Calculated properties

Fe3Pt4Cu2 intermetallic (space group C2/m) / DFT (r2SCAN) / bulk modulus: 206 GPa
Pd2InSe3 (space group P-3m1) / DFT (r2SCAN) / bulk modulus: 56 GPa
C13H10BrNO2 (space group P-1) / r2SCAN+rVV10 / bulk modulus: 12 GPa
Zr3NiIr2In2Al (space group Amm2) / DFT (r2SCAN) / bulk modulus: 151 GPa